[r²SCAN-L] YSn [No. 63]: near-Fermi-level density of states (DOS, window half-width ≈ 0.4 eV) = 0.555 states/eV per atom
[rSCAN] Ba₂TaNbO₆ [No. 51], 2:2 superlattice: near-Fermi-level density of states (DOS, window half-width ≈ 0.4 eV) = 0.246 states/eV per atom
[DFT (PBEsol)] Ti₃Sb [No. 63]: near-Fermi-level density of states (DOS, window half-width ≈ 0.4 eV) = 1.113 states/eV per atom
[OFR2] ordered Ta₀.₅Nb₀.₅S₂ [No. 164], 2:2 superlattice: near-Fermi-level density of states (DOS, window half-width ≈ 0.4 eV) = 0.673 states/eV per atom
[r2SCAN meta-GGA] Sc₃Cu₂ [No. 164]: near-Fermi-level density of states (DOS, window half-width ≈ 0.4 eV) = 0.837 states/eV per atom
[DFT (PBEsol)] NbMoWAl [No. 123], 1:1 superlattice: near-Fermi-level density of states (DOS, window half-width ≈ 0.4 eV) = 0.856 states/eV per atom, VRH shear modulus G = 75.32 GPa, E_VRH = 202.6 GPa, elastic modulus C11 = 341.4 GPa, elastic modulus C12 = 125.2 GPa, elastic modulus C13 = 193.1 GPa
[WC] TiPdAu [No. 65], 1:1 superlattice: near-Fermi-level density of states (DOS, window half-width ≈ 0.4 eV) = 0.543 states/eV per atom
[MS1] Ir4SiGe [Pmc21], 1 + 1 superlattice: near-Fermi-level density of states (DOS, window half-width ≈ 0.4 eV) = 0.502 states/eV per atom
[DFT (PBEsol)] CoCuPtAl₂ [No. 25], 1:1 superlattice: near-Fermi-level density of states (DOS, window half-width ≈ 0.4 eV) = 0.569 states/eV per atom
[TM] NbPtSi [No. 62]: near-Fermi-level density of states (DOS, window half-width ≈ 0.4 eV) = 0.562 states/eV per atom
[r2SCAN meta-GGA] beta-PdCu: near-Fermi-level density of states (DOS, window half-width ≈ 0.4 eV) = 1.058 states/eV per atom
[DFT (PBEsol)] TaNbMn₂Ni₄ [No. 129], 2:2 superlattice: near-Fermi-level density of states (DOS, window half-width ≈ 0.4 eV) = 0.809 states/eV per atom, spin polarisation of the electronic states near the Fermi level = -16.28 %, largest single-site spin moment (m_max) = 2.039 Bohr magnetons
[DFT (PBEsol)] Ba₂Au₂GaSn [No. 26], 1:1 superlattice: near-Fermi-level density of states (DOS, window half-width ≈ 0.4 eV) = 0.594 states/eV per atom
[r2SCAN meta-GGA] Fe₃AlSiGe [No. 51], 2:2 superlattice: near-Fermi-level density of states (DOS, window half-width ≈ 0.4 eV) = 0.576 states/eV per atom
[r2SCAN meta-GGA] YNi₄In [No. 216]: near-Fermi-level density of states (DOS, window half-width ≈ 0.4 eV) = 0.737 states/eV per atom
[DFT (PBEsol)] YNi2In [Pmma]: near-Fermi-level density of states (DOS, window half-width ≈ 0.4 eV) = 0.684 states/eV per atom, VRH shear modulus G = 50.31 GPa, E_VRH = 129.7 GPa, Poisson's ratio from the Hill-averaged bulk and shear moduli = 0.289, polycrystalline P-wave velocity = 4.681 km s⁻¹, S-wave velocity of the polycrystalline material = 2.549 km s⁻¹